DFT results

NaAg2InCl6 (R3), Pb substituting for In, 1 in 4 by r2SCAN (remark: doubtful) -> net spin moment of the cell 0.500 μB, largest spin moment on one atom 0.053 μB
α-PbO (P4/nmm), Ag substituting for Pb, 12.5% Ag by rev-vdW-DF2 -> net spin moment of the cell 1 μB, largest spin moment on one atom 0.363 μB
monoclinic ZrMo2O8 (C2/c), Ta_{Zr}, 1/4 substitution by EV93 -> net spin moment of the cell 0.998 μB, largest spin moment on one atom 0.317 μB
wurtsalt ZnZrN2 (P3m1), Si_{N} (6-fold site), 1/18 substitution by r2SCAN -> net spin moment of the cell 1 μB, largest spin moment on one atom 0.269 μB
SrTa4O11 (P6322), Hf_{Ta} (site 2 of 2), 1/8 substitution by r2SCAN+D3(BJ)-ATM -> net spin moment of the cell 1 μB, largest spin moment on one atom 0.410 μB
Al6P3AsSb2 (P3m1), Hg_{Al} (site 4 of 6), 1/18 substitution by PBE0 (remark: doubtful) -> net spin moment of the cell 0.000 μB, largest spin moment on one atom 0.000 μB
Ba3Sc2Cu2O5S2 (I4/mmm), Pd_{Cu}, 1/4 substitution by PBEsol (remark: doubtful: the moment doesn't fit the electron count, so bands are partly filled on this k-mesh) -> net spin moment of the cell 0.732 μB, largest spin moment on one atom 0.188 μB
ordered AlP0.4Sb0.6 (Imm2), V_{Sb}^0 (site 2 of 2), periodic cell with 30 atoms by rMGGAC -> net spin moment of the cell 1 μB, largest spin moment on one atom 0.098 μB